{"compound": "diamond cubic Si", "system": "N_Si–S_Si center, charge 0, spin 1/2, about C3v symmetry, nucleus: Si with 4 Si at 2.35 to 2.41 Å, 5.92 Å from the atom with the most spin, mean of 6 alike", "method": "DD-PBE0 on HSE06 geometries", "remark": "the cell is far too small for this state; sensitive to the k-mesh; rough, as it's sensitive to the k-mesh; the isotropic part lacks core polarization", "isotropic ²⁹Si hyperfine parameter A_iso [MHz]": -13.1, "anisotropic ²⁹Si hyperfine constant b (A∥ = a + 2b) [MHz]": -0.47}
{"compound": "4H-SiC", "space_group": "P63mc", "system": "Mg on Si's site next to Mg on Si's site, 4H polytype, charge +1, spin 5/2, on the hexagonal site of Si and the quasi-cubic site of Si, about Cs symmetry, nucleus: Si with 4 C at 1.84 to 1.88 Å, 3.89 Å from the atom with the most spin, mean of 2 alike", "method": "PBEsol on HSE06 geometries", "remark": "not a gapped ground state in this method; the isotropic part lacks core polarization", "isotropic ²⁹Si hyperfine parameter A_iso [MHz]": 6.37, "anisotropic ²⁹Si hyperfine constant b (A∥ = a + 2b) [MHz]": -0.21}